First-principles data

Q: What does r²SCAN give for He_i migration in copper (#225) (at the highest saddle for diffusion in three dimensions, He next to 3 Cu)?
A: The nearest He–Cu separation is 1.80 Å, the distance from He to the nearest ideal Cu lattice site is 1.47 Å and the helium hopping distance is 1.55 Å.